Simulation summary

- Na3OCl (Pm-3m): G₀W₀@r2SCAN theoretical minimum direct band gap (G0W0+SOC) 4.81 eV, theoretical direct QP gap minus fundamental QP gap (G_0W_0, SOC included) 0.00 eV
- monoclinic BiScO₃: G₀W₀@r2SCAN (with r2SCAN's spin-orbit coupling added) theoretical minimum direct band gap (G0W0+SOC) 4.12 eV, theoretical direct QP gap minus fundamental QP gap (G_0W_0, SOC included) 0.16 eV
- NaGaAlAsTe₂ (Pmm2, orthorhombic): G₀W₀@r2SCAN (with r2SCAN's spin-orbit coupling added) theoretical minimum direct band gap (G0W0+SOC) 1.59 eV, theoretical direct QP gap minus fundamental QP gap (G_0W_0, SOC included) 0.00 eV
- HgBe₄Te₅ (I4̄m2, tetragonal): G₀W₀@r2SCAN (with r2SCAN's spin-orbit coupling added) theoretical minimum direct band gap (G0W0+SOC) 2.35 eV, theoretical direct QP gap minus fundamental QP gap (G_0W_0, SOC included) 0.32 eV
- Cd₃Se₂S (Cc, monoclinic): G₀W₀@r2SCAN (with r2SCAN's spin-orbit coupling added) theoretical minimum direct band gap (G0W0+SOC) 1.81 eV, theoretical direct QP gap minus fundamental QP gap (G_0W_0, SOC included) 0.00 eV
- RbKPbSnBr₂Cl₄ (P2₁/m, monoclinic): G₀W₀@r2SCAN (with r2SCAN's spin-orbit coupling added) theoretical minimum direct band gap (G0W0+SOC) 4.55 eV, theoretical direct QP gap minus fundamental QP gap (G_0W_0, SOC included) 0.20 eV
- HgZn2BeTe4 (I-42m): G₀W₀@r2SCAN (with r2SCAN's spin-orbit coupling added) theoretical minimum direct band gap (G0W0+SOC) 1.93 eV, theoretical direct QP gap minus fundamental QP gap (G_0W_0, SOC included) 0.00 eV
- double perovskite Ca₂AlNbO₆: G₀W₀@r2SCAN (with r2SCAN's spin-orbit coupling added) theoretical minimum direct band gap (G0W0+SOC) 5.77 eV, theoretical direct QP gap minus fundamental QP gap (G_0W_0, SOC included) 0.06 eV
- MoO₃ (R3c, rhombohedral): G₀W₀@r2SCAN (with r2SCAN's spin-orbit coupling added) theoretical minimum direct band gap (G0W0+SOC) 4.00 eV, theoretical direct QP gap minus fundamental QP gap (G_0W_0, SOC included) 0.13 eV
- MgCdAsCl (I2₁2₁2₁, orthorhombic): G₀W₀@r2SCAN (with r2SCAN's spin-orbit coupling added) theoretical minimum direct band gap (G0W0+SOC) 2.52 eV, theoretical direct QP gap minus fundamental QP gap (G_0W_0, SOC included) 0.19 eV
- ordered Ba₀.₅Sr₀.₅SbO₃ (R3, rhombohedral): G₀W₀@r2SCAN (with r2SCAN's spin-orbit coupling added) theoretical minimum direct band gap (G0W0+SOC) 3.08 eV, theoretical direct QP gap minus fundamental QP gap (G_0W_0, SOC included) 0.95 eV
- chalcopyrite BeSnAs₂: G₀W₀@r2SCAN (with r2SCAN's spin-orbit coupling added) theoretical minimum direct band gap (G0W0+SOC) 1.63 eV, theoretical direct QP gap minus fundamental QP gap (G_0W_0, SOC included) 0.21 eV
- BiTaO4 (C2/c): G₀W₀@r2SCAN (with r2SCAN's spin-orbit coupling added) theoretical minimum direct band gap (G0W0+SOC) 4.23 eV, theoretical direct QP gap minus fundamental QP gap (G_0W_0, SOC included) 0.21 eV
- ordered Cs₀.₅Rb₀.₅SnI₃ (Pmc2₁, orthorhombic): G₀W₀@r2SCAN (with r2SCAN's spin-orbit coupling added) theoretical minimum direct band gap (G0W0+SOC) 1.58 eV, theoretical direct QP gap minus fundamental QP gap (G_0W_0, SOC included) 0.00 eV
- ScGaTe₃ (Cmc2₁, orthorhombic): G₀W₀@r2SCAN (with r2SCAN's spin-orbit coupling added) theoretical minimum direct band gap (G0W0+SOC) 1.13 eV, theoretical direct QP gap minus fundamental QP gap (G_0W_0, SOC included) 0.00 eV
- alpha-GeSe (Pnma, orthorhombic): G₀W₀@r2SCAN (with r2SCAN's spin-orbit coupling added) theoretical minimum direct band gap (G0W0+SOC) 0.45 eV, theoretical direct QP gap minus fundamental QP gap (G_0W_0, SOC included) 0.00 eV